Calculated properties

Formula	Space group	Case	Method	ΔE_sub [eV]
Zr₂TiNbN₄	No. 99	Cl_N center (next to 4 Nb, 1 Ti and 1 Zr), 1 in 16	DFT-HSE06	4.50
SrRuSi₃	No. 107	As_Si center (4-fold site), 1 in 27	DFT-PBEsol	-0.13
Zr₂NiGe₂	No. 12	Co_Ni center, 1 in 6	MACE-MPA-0 (machine-learned potential)	0.29
Pt₇Cu₅	No. 5	Au_Pt center (site 3 of 5), 1 in 21	MACE-MPA-0 (machine-learned potential)	0.28